hexagonal Nb4WCN4 (P-6m2, #187) by r2SCAN meta-GGA => ρph(300 K) in the ab plane 28.24 micro-ohm cm, phonon resistivity ρph parallel to c at T = 300 K 366.0 micro-ohm cm, total EPC strength λ 0.251, electronic mean free path at T = 300 K 6.954 nm
tetragonal TiCu2Al3 intermetallic (P4/mmm, #123) by r2SCAN meta-GGA => ρph(300 K) in the ab plane 16.32 micro-ohm cm, phonon resistivity ρph parallel to c at T = 300 K 17.40 micro-ohm cm, total EPC strength λ 0.330, electronic mean free path at T = 300 K 8.459 nm
ZrTaB4 (P6/mmm), 2 + 2 superlattice by r2SCAN meta-GGA => ρph(300 K) in the ab plane 8.018 micro-ohm cm, phonon resistivity ρph parallel to c at T = 300 K 18.05 micro-ohm cm, total EPC strength λ 0.345, electronic mean free path at T = 300 K 14.08 nm
rhombohedral tantalum zirconium carbide (TaZrC2) (R3m, #160) by r2SCAN meta-GGA => ρph(300 K) in the ab plane 54.30 micro-ohm cm, phonon resistivity ρph parallel to c at T = 300 K 93.13 micro-ohm cm, total EPC strength λ 0.974, electronic mean free path at T = 300 K 2.132 nm